When ordered Hg₀.₅Zn₀.₅O(11-20) surface (R-3m) (8.0 Å slab) is calculated with HSE06, the EA is 3.71 eV.
We ran r2SCAN+SOC on Cd₅STeSe₃ (Pm) (remark: doubtful: it includes the strain energy of another functional's geometry) and found that its mixing energy relative to Cd₅STe₄ and Cd₅SSe₄ in the Cm structure is 6.640 meV atom⁻¹.
When the neutral point defect Va_Cd (site 1 of 3) in ordered Mg₀.₅Cd₀.₅Se (P3m1) (pure-element reservoirs, 48-atom supercell) is calculated with OFR2 (remark: doubtful: it includes the strain energy of another functional's geometry), the energy of formation is 3.71 eV.
When the point defect Pd_Ru in Al₃Ru₂ (I4/mmm) (on 1 of 18 sublattice sites) is calculated with PBEsol, the substitution energy is -0.52 eV.
When the (11-20) surface of Pt2AuCu (P63/mmc) (6.9 Å film) is calculated with r2SCAN (remark: doubtful), the density of states within about 0.2 eV of the Fermi energy is 0.563 states/eV per atom.
When AgAu3Al2 (Amm2) is calculated with EAM (force field), the volume is 17.3 Å³/atom.
When a neutral Au vacancy (next to 12 Cu) in Au3Cu8 (C2/m) (33-atom cell) is calculated with r2SCAN, the density of states within about 0.4 eV of the Fermi energy is 0.293 states/eV per atom.
We ran r2SCAN on the point defect Te_Cu (site 2 of 2) in famatinite-type Cu₃SbSe₄ (on 1 of 12 sublattice sites) and found that its density of states within about 0.4 eV of the Fermi energy is 0.445 states/eV per atom.
We ran HSE06 on the point defect Y_Sc (next to 2 Cu and 10 Ga) in Ga₉Cu₂Sc₃ (C2/m) (on 1 of 6 sublattice sites) (remark: doubtful: it includes the strain energy of another functional's geometry) and found that its substitution energy is -0.38 eV.
We ran r2SCAN on the point defect Mn_Si in Cr₃Si (Pm-3n) (on 1 of 8 sublattice sites) and found that its substitution energy is 2.08 eV.
We ran PBEsol on AlFeRuTi(110) surface (F-43m) (8.4 Å slab) and found that its calculated band gap Eg is 0.00 eV.
We ran MACE-MPA-0 (machine-learned potential) on ZrHfO (P2/m) and found that its bulk modulus B0 is 187 GPa.
We ran r2SCAN on Ag substituting for Pd in LaPd2F8 (C2/m) (1 in 6) and found that its substitution energy is 0.93 eV.
We ran PBEsol on AlB₂P₂As(100) surface (C2) (5.1 Å slab) and found that its workfunction is 4.93 eV.
We ran DD-r2SCANH on SnK₂Se₃ (P-1) and found that its calculated maximum gap around the Fermi energy is 3.627 eV and its calculated highest occupied to lowest unoccupied eigenvalue gap is 3.627 eV.
We ran HSE06 on Bi₂Ba₂S₅(100) surface (C2/m) (11.8 Å slab) and found that its average nearest-neighbour interatomic distance is 2.781 Å, its height difference between the highest and lowest nuclei in the film is 9.181 Å and its smallest interatomic separation is 2.593 Å.
We ran HSE06 on the (110) surface of RhNiCuGa (F-43m) (8.2 Å film) (remark: doubtful) and found that its workfunction is 4.89 eV.
We ran HSE12s on the (110) surface of Ra2TlTaO6 (Fm-3m) (6.0 Å film) and found that its valence band maximum below the vacuum level is 6.48 eV.
When the point defect Fe_Cu in ZnCu₂SiSe₄ (Pmn2₁) (on 1 of 8 sublattice sites) is calculated with LDA, the total spin magnetic moment of the cell is 3.075 Bohr magnetons and the largest atomic spin magnetic moment is 2.620 Bohr magnetons.
When a 2D slab of NbZrSe₄ (P2/m) (2 ML) is calculated with v2-sregTM, the density of states within about 0.2 eV of the Fermi energy is 0.459 states/eV per atom.
When the point defect As_Te (site 1 of 2) in Zr₃SSe₃Te₂ (P3m1) (on 1 of 8 sublattice sites) is calculated with r2SCAN+D3(BJ), the lattice parameter a is 3.810 Å, the cell length c is 18.99 Å, the ⟨d⟩ from the doped site to its 3 NNs is 2.670 Å and the relative change in mean atomic volume is -1.040 %.
When InV₅B₂ (Immm) is calculated with HSE06, the heat of formation is -0.30 eV per atom.
When the point defect Hg_Cu (site 2 of 3) in Cu₃Ag₃P₂S₈ (P1) (on 1 of 6 sublattice sites) is calculated with PET-OMat-S (machine-learned potential), the substitution energy is 1.03 eV.
We ran PBEsol on the point defect Zn_Fe in Fe₄CaSr₃O₁₂ (P4/mmm) (on 1 of 8 sublattice sites) and found that its density of states within about 0.4 eV of the Fermi energy is 0.204 states/eV per atom, its spin polarisation of the electronic states near the Fermi level is -26.49 %, its total spin magnetic moment of the cell is 23.43 Bohr magnetons and its largest atomic spin magnetic moment is 2.705 Bohr magnetons.